Calculated properties

Crystal & Case & Theory & Average Bader charge per Ba atom [e] & Average Bader charge per Hf atom [e] & Average Bader charge per Zr atom [e] & Average Bader charge per O atom [e] \\
\hline
polar o-Hf$_{0.5}$Zr$_{0.5}$O$_{2}$ with 6.25% of the cations replaced by Ba and 3.12% of the O sites left vacant as compensation & clamped to the polar phase's (111) plane at -2% biaxial strain, in its own lowest orientation, one quasi-random Hf15Zr15Ba2O62 cell & r2SCAN+rVV10 & 1.53 & 2.71 & 2.67 & -1.35 \\
antipolar orthorhombic (Pbca) Hf0.5Zr0.5O2 with Ba on 3.12% of the cation sites and compensating vacancies on 1.56% of the O sites & clamped to the polar phase's (001) plane at +2% biaxial strain, in its own lowest orientation, one quasi-random Zr16Hf15BaO63 cell & r2SCAN+rVV10 & 1.55 & 2.73 & 2.68 & -1.35 \\